With PET-OMAD-S+D3(BJ) (machine-learned potential), we obtain for MgZn3S3Te (P3m1) an elastic constant C44 of 16.49 GPa, a Poisson's ratio (Hill average) of 0.347, a longitudinal speed of sound in a polycrystal of 4.660 km/s, a transverse speed of sound in a polycrystal of 2.254 km/s and an elastic Debye temperature of 271.9 K.